With optB88-vdW, we obtain for Ge substituting for Au in L12 AuCu3 [Pm-3m] (1 in 8) a density of states N(E) averaged over approximately EF ± 0.4 eV of 0.296 states/eV per atom. With HSE03, we obtain for substitutional Cd on the In site in U2Pt2In [P4/mbm] (25% Cd) (remark: not the ground state) a density of states N(E) averaged over approximately EF ± 0.4 eV of 0.608 states/eV per atom, a degree of spin polarisation around EF of 10.06 %, a total spin moment per cell of 18.62 μ_B and a maximum local spin moment of 2.000 μ_B. Calculations on a neutral Cu vacancy in Mg2IrCuO6 [R3] (40-atom cell) with PBEsol yield a density of states N(E) averaged over approximately EF ± 0.4 eV of 0.604 states/eV per atom. Calculations on the (110) face of gallium [Cmcm] (7.9 Å film) with PBEsol yield a density of states N(E) averaged over approximately EF ± 0.4 eV of 0.357 states/eV per atom. Calculations on Cd substituting for Al in Pd3Ag2Al [C2/m] (1 in 6) with HSE06 yield a density of states N(E) averaged over approximately EF ± 0.4 eV of 0.209 states/eV per atom. Calculations on substitutional Ca on the Ba site (9-fold site) in Ba5V5O14 [P-3m1] (1 in 5) with MS0 yield a density of states N(E) averaged over approximately EF ± 0.4 eV of 0.233 states/eV per atom, a degree of spin polarisation around EF of 99.32 %, a total spin moment per cell of 7.002 μ_B and a maximum local spin moment of 2.139 μ_B. Calculations on a neutral vanadium-on-W antisite in WTi2VC4 [R-3m] (32-atom cell) with TM yield a density of states N(E) averaged over approximately EF ± 0.4 eV of 0.384 states/eV per atom. Calculations on SnZnCrSe4 [Imma] with r2SCAN+rVV10 yield a density of states N(E) averaged over approximately EF ± 0.4 eV of 0.332 states/eV per atom, a degree of spin polarisation around EF of 29.69 % and a maximum local spin moment of 3.184 μ_B. Calculations on substitutional Li on the Nb site (3-fold site) in Nb4AlC3 MAX phase (12.5% Li) with SCAN yield a density of states N(E) averaged over approximately EF ± 0.4 eV of 0.305 states/eV per atom. With PBEsol, we obtain for Sn substituting for V in TiVMo2N4 [P3m1] (1 in 4) (remark: doubtful: the cells may differ in a second way, such as a distortion that only some of them made, so their differences needn't come from the stated change) a density of states N(E) averaged over approximately EF ± 0.4 eV of 0.440 states/eV per atom. With HISS, we obtain for a Sn substitutional in 2H-silver (1 in 36) (remark: doubtful) a density of states N(E) averaged over approximately EF ± 0.4 eV of 0.217 states/eV per atom. Calculations on TiZnIn2 [P4/mmm] with GAM yield a density of states N(E) averaged over approximately EF ± 0.4 eV of 0.449 states/eV per atom.